Computed values

At the r2SCAN level, tetragonal MgTiZn₂(100) in P4/mmm, No. 123 (MgZn termination above TiZn) shows a work function of 3.93 eV. At the r2SCAN level, orthorhombic Sc₆Ni₅(001) in Immm, No. 71 (a half layer of Sc₂Ni termination above Sc₂Ni and Ni) shows a work function of 3.07 eV. At the r2SCAN level, orthorhombic Hf₃Mn₂Ga₆(011) in Pmmn, No. 59 (Ga termination above HfGa) shows a work function of 4.48 eV. At the r2SCAN level, hexagonal SrAu₅(101̄0) in P6/mmm, No. 191 (Au termination above 2 Au) shows a work function of 4.80 eV. At the r2SCAN level, the (001) surface of NbNiB2 in Pnma (ending in B over Nb) shows a work function of 4.70 eV. At the r2SCAN level, cubic Sr₁₁In₇(100) in Fm3̄m, No. 225 (4 Sr termination above 4 Sr and 4 In) shows a work function of 2.51 eV. According to r2SCAN, tetragonal BaGdCo₂O₅(001) in P4/mmm, No. 123 (Co termination above 2 O) has a work function of 4.66 eV. According to r2SCAN, cubic Sc₃ZnN(111) in Pm3̄m, No. 221 (N termination above Sc₃Zn) has a work function of 4.47 eV. According to r2SCAN+rVV10, the (20-1) surface of SbTe2Se6 in C2/m (ending in 3 Se over SbTe2) has a work function of 5.43 eV. According to r2SCAN, tetragonal HfVSi(101) in P4/nmm, No. 129 (V termination above 2 Si) has a work function of 3.98 eV. According to r2SCAN, the (211) surface of Th2Ag in I4/mcm (ending in Ag over Th) has a work function of 3.46 eV. At the r2SCAN level, the (100) surface of GdRh2 in Fd-3m (ending in Gd over 2 Rh) shows a work function of 3.07 eV.